orthorhombic PbSnCs4Sb4 (I222, #23); DFT-r2SCAN; E_f -0.49 eV atom⁻¹
orthorhombic germanium(II) sulfide, [010], [100] shear strain component = +3%; DD-RSH-CAM; calculated Eg 1.70 eV; vs measured: unstrained GeS (orthorhombic, Pnma): band gap 1.8 eV